| Formula | Case | Functional | Remark | Result |
|---|---|---|---|---|
| self-trapped holes (a peroxide at charge +2) in amorphous Ga-Zn oxide (Ga:Zn = 5:1) | on atoms within a few Å of an O site at the top of the valence band, originally bonded to Ga at 1.81 Å, Zn at 1.88 Å, Zn at 1.96 Å | r2SCAN | a learned potential made the glass; not checked against measurements, and a related check on crystals missed; a single hole may be bound too weakly; one site in one model; the holes would rather be in the valence band | (2+/+) charge transition level below the CBM 2.73 eV; (+/0) charge transition level below the CBM 2.23 eV; (2+/+) charge transition level above the VBM -0.58 eV; (+/0) charge transition level above the VBM -0.08 eV |
| H-covered GaN(0001), strained by −1.5% in its plane | reaction H* + H* → H2(g) (recombinative desorption) at two neighbouring top atoms (Ga-H and Ga-H), H on three top atoms in four, 1.02 nm² cell | HSE06-D3(BJ)//r2SCAN+rVV10 | r2SCAN+rVV10 missed its lab check on barriers | activation barrier 2.71 eV; activation energy of the reverse reaction starting from the adsorbed products 0.40 eV |
| aqueous half-reaction [CrO2F2(OH)]⁻ + H2O + 3 H⁺ + 3 e⁻ ⇌ [CrF2(OH)2(H2O)2]⁻ | - | PBE0-D3(BJ)/SMD//B3LYP-D4 with no outer waters | the same calculation in ωB97M-V/SMD missed its lab check; the method's mean absolute error on like measurements is 0.38 V | standard electrode potential relative to the standard hydrogen electrode (SHE) 1.43 V |
| Sn-doped polar orthorhombic Hf0.5Zr0.5O2 (Pca2₁) with Sn on 12.5% of cation sites | stress-free, one quasi-random Hf14Zr14Sn4O64 cell | HSE06 | - | mean static relative permittivity at constant strain 23.0; static dielectric constant along the long a axis at fixed strain 18.5; ε_22^S (static) 24.3; κ along the polar axis c (static, fixed strain) 26.2 |
| amorphous In-Ga-Zn oxide (In:Ga:Zn = 10:1:1) | O atom (bonded to 3 In; 3.18 Å from the defect) at interstitial H (charge -1; as a hydroxyl; nearest metals Zn at 2.5 Å, In at 2.6 Å, In at 2.6 Å, In at 3.0 Å and In at 3.3 Å) | HSE06 on r2SCAN geometries | such values missed their lab check; a learned potential made the glass; it may ionize in a larger cell; metals trap two of the electrons, and in HSE06 such forms are almost never as stable as charge +1 | oxygen-17 quadrupolar coupling C_Q 5.60 MHz |
| homogeneous gas reaction in which TaBr5 and Si2H6 swap ligands to yield TaHBr4 and SiH3SiH2Br | - | ωB97X-D3(BJ) | - | Ta-H distance (new bond, first product) 1.72 Å; Mayer bond order between the newly bonded Ta and H atoms in the first product 0.95; Ta Hirshfeld charge (first product) 0.47 e; d(Si–Br) of the new bond in the second product 2.23 Å; Mayer bond order (MBO) of the newly formed Si–Br bond in the second product 1.11; Hirshfeld charge of the reaction-site Si atom in the second product 0.22 e |
| gaseous SnCl4(NHMe2) | name: tetrachloro(dimethylamine)tin | ωB97M-V//ωB97X-D3(BJ) | - | Cl 3p character of the added electron's orbital in the geometry-optimised anion 43 %; Sn 5s character of the added electron's orbital in the geometry-optimised anion 36 %; Sn 5p character of the added electron's orbital in the geometry-optimised anion 10 %; N 2p character of the added electron's orbital in the geometry-optimised anion 5 %; excess-electron orbital RMS radius (optimised anion) 2.4 Å |
| amorphous In-Ga-Zn-O (In:Ga:Zn = 3:1:1) | Zn atom (bonded to 4 O at 1.91 to 2.02 Å), defect-free, quenched sample 2 | HSE06 on r2SCAN geometries | such values missed their lab check; a learned potential made the glass; the sign means little, as η is near 1 | C_Q(⁶⁷Zn) -14.6 MHz |